Simulation summary

1. polar dissociation of an isolated TiHF molecule to TiF⁺ and H⁻ by electron impact: CCSD(T)//ωB97X-D3(BJ) (remark: not checked against measurements) thermochemical threshold energy at 0 K 9.10 eV